Calculated properties

Crystal & System & Method & Remark & ALD window upper limit (scan range 50–400 °C) [°C] \\
\hline
thermal atomic layer deposition of iridium on the Ir(100) surface from Ir(EtCp)(cod) followed by O₃ and then H₂ & doses: 10 Pa for 2 s then 100 Pa for 10 s then 100 Pa for 10 s, with 5 s purges, cod: 1,5-cyclooctadiene & a mean-field microkinetic model on r²SCAN+rVV10//rev-vdW-DF2 (worse than guessing on published processes) & this model missed its lab check; the model has no sink for the precursor's carbon, so any that stays limits growth; no sign that the precursor is stable & 400 \\